At the HSE06 level, MgPbSSe(11-20) surface (P-6m2, #187) (8.0 Å slab) shows a mean nearest-neighbor separation of 2.638 Å, a slab thickness between the outermost nuclei of 6.680 Å and a shortest interatomic distance d<sub>min</sub> of 2.508 Å.
At the HSE06 level, ordered Hg<sub>0.25</sub>Zn<sub>0.75</sub>Se(11-20) surface (P3m1, #156) (6.1 Å slab) shows a mean nearest-neighbor separation of 2.437 Å, a slab thickness between the outermost nuclei of 4.730 Å and a shortest interatomic distance d<sub>min</sub> of 2.383 Å.
At the r²SCAN level, La<sub>3</sub>Ni<sub>4</sub>Ga<sub>2</sub>(010) surface (C2/m, #12) (6.3 Å slab) shows a mean nearest-neighbor separation of 2.500 Å, a slab thickness between the outermost nuclei of 5.443 Å and a shortest interatomic distance d<sub>min</sub> of 2.365 Å.
At the rVV10 level, an isolated sheet of ordered Cd<sub>0.5</sub>Hg<sub>0.5</sub>Te (P2<sub>1</sub>/c, #14) (number of layers: 2) shows a mean nearest-neighbor separation of 2.763 Å, a thickness t measured between outermost atomic centres of 10.66 Å and an average spacing between neighboring layers of 6.659 Å.
At the r²SCAN level, RuRhAl<sub>2</sub>(110) surface (Fm-3m, #225) (4.2 Å slab) shows a mean nearest-neighbor separation of 2.527 Å, a slab thickness between the outermost nuclei of 2.093 Å and a shortest interatomic distance d<sub>min</sub> of 2.525 Å.
According to PBEsol, TiTaMnIr(110) surface (F-43m, #216) (8.7 Å slab) has a mean nearest-neighbor separation of 2.546 Å, a slab thickness between the outermost nuclei of 6.657 Å and a shortest interatomic distance d<sub>min</sub> of 2.385 Å.
At the r²SCAN level, TaRhSi(100) surface (Pnma, #62) (9.5 Å slab) shows a mean nearest-neighbor separation of 2.467 Å, a slab thickness between the outermost nuclei of 9.171 Å and a shortest interatomic distance d<sub>min</sub> of 2.350 Å.
At the r²SCAN level, half-Heusler YbPtSb(110) surface (11.5 Å slab) shows a mean nearest-neighbor separation of 2.759 Å, a slab thickness between the outermost nuclei of 9.476 Å and a shortest interatomic distance d<sub>min</sub> of 2.697 Å.
At the HSE06 level, PbCd<sub>3</sub>S<sub>4</sub>(010) surface (Cm, #8) (6.3 Å slab) shows a mean nearest-neighbor separation of 2.509 Å, a slab thickness between the outermost nuclei of 5.016 Å and a shortest interatomic distance d<sub>min</sub> of 2.448 Å.
At the PBEsol level, a (11-20) film of HfTiNi2 (about 8 Å thick (on the ordered crystal's own axes), with Pd for the outermost Ni) shows a mean nearest-neighbor separation of 2.518 Å, a thickness t measured between outermost atomic centres of 6.411 Å and a shortest interatomic distance between a substituted site and the remainder of the film of 2.562 Å.
At the r²SCAN level, Al<sub>5</sub>Si(10-10) surface (P-62m, #189) (4.2 Å slab) shows a mean nearest-neighbor separation of 2.661 Å, a slab thickness between the outermost nuclei of 2.781 Å and a shortest interatomic distance d<sub>min</sub> of 2.655 Å.
According to HSE06, the (100) surface of MgCdSSe (Pmn21) (4.2 Å film) has a mean nearest-neighbor separation of 2.428 Å, a slab thickness between the outermost nuclei of 2.710 Å and a shortest interatomic distance d<sub>min</sub> of 2.368 Å.